First-principles data

When gaseous CrO2(OH)(OtBu) (name: (tert-butoxo)(hydroxo)dioxochromium) is calculated with PBE0-D3(BJ)//ωB97X-D3(BJ) (remark: not checked against measurements; the double hybrid and the other functionals disagree; the ion is at best metastable), the adiabatic ionisation energy is 9.61 eV.